Computed values

monoclinic Ge₃Sn (No. 12) was studied in GGA-PBE, where its formation energy equals 0.04 eV atom⁻¹.
Within rVV10, LiTi3Se6 (P-3m1) (remark: doubtful: it includes the strain energy of another functional's geometry) is found to have a formation energy of -1.12 eV atom⁻¹.
cubic LiTlCl₃ (No. 225) was studied in GGA-PBE (remark: doubtful: it includes the strain energy of another functional's geometry), where its formation energy equals -0.91 eV atom⁻¹.
Within PBE+U, orthorhombic LiNiMnO₄ (No. 74) is found to have a formation energy of -1.73 eV atom⁻¹.
Within GGA-PBE, monoclinic Ga₂B₃N₃P₂ (No. 8) is found to have a formation energy of -0.30 eV atom⁻¹.
tetragonal MgPbO₂ (No. 99) was studied in GGA-PBE (remark: doubtful: it includes the strain energy of another functional's geometry), where its formation energy equals -1.64 eV atom⁻¹.
Li3NiB3O7 (P-1) was studied in PBE+U, where its formation energy equals -2.52 eV atom⁻¹.
monoclinic HfZrTi₄N₆ (No. 12) was studied in PW91, where its formation energy equals -1.96 eV atom⁻¹.
Within SevenNet-0 (machine-learned potential), tetragonal Al₂S₂Te (No. 109) is found to have a formation energy of -0.92 eV atom⁻¹.
rhombohedral PbSnSbBi (No. 160) was studied in GGA-PBE, where its formation energy equals 0.14 eV atom⁻¹.
Within GGA-PBEsol, monoclinic CoPdNi₂Ge₄ (No. 6) is found to have a formation energy of -0.37 eV atom⁻¹.
Ge7Si5 (Cm) was studied in PET-OMat-S (machine-learned potential), where its formation energy equals 0.02 eV atom⁻¹.
Within MACE-MPA-0 (machine-learned potential), rhombohedral RuNiSi₄ (No. 166) is found to have a formation energy of -0.33 eV atom⁻¹.
Within r2SCAN meta-GGA, HfTaCN (P3m1) (remark: doubtful: it includes the strain energy of another functional's geometry) is found to have a formation energy of -0.88 eV atom⁻¹.
Within r2SCAN meta-GGA, trigonal Ba₂CaPb₃O₉ (No. 164) is found to have a formation energy of -1.81 eV atom⁻¹.
Within GGA-PBE, orthorhombic Dy₁₁Fe₄Tl₄In₅ (No. 65) is found to have a formation energy of -0.29 eV atom⁻¹.
Within GGA-PBE, Tl2CdGeTe4 (I-42m) is found to have a formation energy of -0.27 eV atom⁻¹.
Within MACE-MPA-0 (machine-learned potential), TaSnS2Se2 (C2/m) (remark: doubtful: it includes the strain energy of another functional's geometry) is found to have a formation energy of -0.62 eV atom⁻¹.
monoclinic Y₂GeHfO₇ (No. 8) was studied in DFT-LDA (remark: doubtful: it includes the strain energy of another functional's geometry), where its formation energy equals -3.37 eV atom⁻¹.
trigonal Al₂B₂N₃Sb (No. 156) was studied in SevenNet-0 (machine-learned potential) (remark: doubtful: it includes the strain energy of another functional's geometry), where its formation energy equals -0.12 eV atom⁻¹.
Within GGA-PBE, BiAl3O6 (R3) is found to have a formation energy of -2.37 eV atom⁻¹.
Within GGA-PBEsol, hexagonal Sn₆SiO₈ (No. 186) is found to have a formation energy of -1.65 eV atom⁻¹.
antiperovskite Fe₃NiN was studied in GGA-PBEsol, where its formation energy equals -0.13 eV atom⁻¹.
Within r2SCAN meta-GGA, trigonal Ta₂NbN₃ (No. 156) is found to have a formation energy of -0.94 eV atom⁻¹.